Compound & Symmetry & System & experiment & Theory & Remark & Result \\
\hline
AgSCO3F3 & R-3, no. 148 & two-dimensional structure, 2 layers & - & SevenNet-l3i5+D3(BJ) (machine-learned potential) & - & cleavage energy 0.13 J/m2 \\
Mn4N3 & I4/mmm, no. 139 & Sn_{Mn} defect (5-fold site), 1 in 20 & - & PBEsol & - & substitution energy 2.99 eV \\
V5Ba5O14 & P-3m1, no. 164 & Bi_{V} defect (site 2 of 3), 1 in 5 & - & r²SCAN & - & mean distance from the doped site to its 6 nearest neighbours 2.955 Å; change in volume per atom 16.11 % \\
Al2ZnPtCa & I4mm, no. 107 & - & - & r²SCAN+rVV10 & - & formation energy -0.69 eV/atom \\
Sc5Ru4In & P4/mmm & - & - & PBEsol & - & elastic constant C33 153.3 GPa; elastic constant C44 51.35 GPa; Poisson's ratio (Hill average) 0.307; longitudinal speed of sound in a polycrystal 5.202 km/s; transverse speed of sound in a polycrystal 2.743 km/s; elastic Debye temperature 354.5 K \\
ordered HgS0.5Se0.5 & I-42d, no. 122 & - & - & r²SCAN & - & lattice constant a 6.057 Å; lattice constant c 12.10 Å; density 7.667 g/cm³; mean distance to the nearest neighbour 2.597 Å; shortest distance between two atoms 2.571 Å \\
Cu3Ni2Pt(0 1 0) & Cm, no. 8 & 5.2 Å film & - & HSE03 & doubtful: it includes the strain energy of another functional's geometry & surface energy 1.16 J/m2 \\
PtTiSTe3 & P3m1, no. 156 & Vac_{S}× defect, 24-atom cell, from the pure elements & - & PET-OMat-S (machine-learned potential) & doubtful: it includes the strain energy of another functional's geometry & formation energy 2.44 eV \\
Mg2C3(0 1 0) & C2/m, no. 12 & 14.0 Å film & - & N12 & - & surface energy 0.69 J/m2 \\
SrIrZn2 & P63/mmc & Li substituting for Zn, 1 in 16 & - & r²SCAN+SOC & doubtful: it includes the strain energy of another functional's geometry & substitution energy 0.47 eV \\
MoCo2Al & Fm-3m & - & - & PBEsol & - & formation energy -0.19 eV/atom \\
Zn2Ba3P4 & C2/m, no. 12 & - & - & SevenNet-l3i5 (machine-learned potential) & - & shear modulus (Hill average) 20.40 GPa; Young's modulus (Hill average) 52.36 GPa; Poisson's ratio (Hill average) 0.284; longitudinal speed of sound in a polycrystal 3.809 km/s; transverse speed of sound in a polycrystal 2.093 km/s; elastic Debye temperature 233.2 K \\
ordered Mg0.5Hg0.5PbP2 & I-4, no. 82 & - & - & r²SCAN & - & density 5.925 g/cm³; mean distance to the nearest neighbour 2.567 Å; lattice constant a 5.988 Å; lattice constant c 11.93 Å; mean distance from Pb to its 4 nearest neighbours 2.624 Å \\
SnCu3(11-20) & P63/mmc, no. 194 & 8.2 Å film & - & PBEsol & - & surface energy 1.25 J/m2 \\
Pd2SbTe3 & P-3, no. 147 & Pd_{Sb}× defect, 36-atom cell & - & MS-B86bl & - & density of states within about 0.4 eV of the Fermi level 0.437 states/eV per atom \\
TiCoNi2Si2 & P21/m & (001) surface, 13.9 Å film & - & PBEsol & - & work function 4.70 eV \\
CoNi3GeSi3 & R3 & Al substituting for Ge, 1 in 4 & - & PET-MAD-S 1.6 (machine-learned potential) & - & substitution energy -1.68 eV \\
NiO & R-3m, no. 166 & - & ordered moment = 2 μB (rhombohedral, for Ni, neutron diffraction) & mBEEF & - & largest spin moment on one atom 1.552 μB \\
NbHf4C2N3(1 1 0) & I4mm, no. 107 & 4.5 Å film & - & HSE06 & doubtful & work function 3.00 eV \\
CuPt5Mg4 & P4/mmm, no. 123 & Vac_{Mg}× defect (site 1 of 2), 40-atom cell, from the pure elements & - & PBEsol & - & formation energy 2.89 eV \\
ordered CdS0.2Se0.4Te0.4(0 1 0) & Cm, no. 8 & 8.8 Å film & - & HSE06 & - & ionization energy 6.06 eV \\
Pd3Rh3Sc5Y & Imm2, no. 44 & - & - & PET-MAD-S 1.6 (machine-learned potential) & - & shear modulus (Hill average) 39.30 GPa; Young's modulus (Hill average) 105.8 GPa; highest zone-centre vibration of the computed cell 255.1 cm⁻¹; energy of mixing from Sc2RhPd and Y2RhPd in the Fm-3m structure 16.12 meV/atom; Poisson's ratio (Hill average) 0.346; longitudinal speed of sound in a polycrystal 4.777 km/s \\
AuK2Cs3As2 & - & (11-20) surface slab, about 9 Å thick (on the ordered crystal's own axes) & - & PBEsol & doubtful: the gap is so narrow that the bands may be crossed or inverted & theoretical band gap 0.14 eV \\
GaRu4Sc5 & P4/mmm, no. 123 & - & - & r²SCAN+rVV10 & - & formation energy -0.64 eV/atom \\
PdAu2Zn2 & R-3m & - & - & optB86b-vdW & - & density of states within about 0.4 eV of the Fermi level 0.245 states/eV per atom \\
Cr3Ni5 & Cmmm & - & - & HLE17 & - & density of states within about 0.4 eV of the Fermi level 1.169 states/eV per atom; spin polarisation near the Fermi level 43.85 %; largest spin moment on one atom 3.830 μB \\
BeHg3S4 & I-42m & (100) surface, 11.2 Å film & - & HSE06 & - & theoretical band gap 1.67 eV \\
Al6Rh3Co2Ru & Pmm2, no. 25 & - & - & r²SCAN & - & density 7.573 g/cm³; mean distance to the nearest neighbour 2.512 Å; lattice constant a 2.940 Å; lattice constant b 5.846 Å; lattice constant c 8.798 Å; mean distance from Rh to its 14 nearest neighbours 2.725 Å \\
CuPd3Fe(1 0 0) & Cmcm, no. 63 & 7.8 Å film & - & HISS & - & net magnetic moment 0.79 μB/atom \\
BiTeS(0 1 0) & C2/m, no. 12 & 4.3 Å film & - & HSE06 & - & theoretical band gap 0.69 eV \\
CuNO3 & R-3c, no. 167 & Si_{N} defect, 1 in 8 & - & r²SCAN & - & lattice constant a 4.740 Å; lattice constant c 15.48 Å; mean distance from the doped site to its 3 nearest neighbours 1.573 Å; change in volume per atom 1.567 % \\
TiNbMn4 & P-3m1 & - & - & r²SCAN & doubtful: the cells may be in different spin or electronic states, so their differences needn't come from the stated change & bulk modulus 250 GPa \\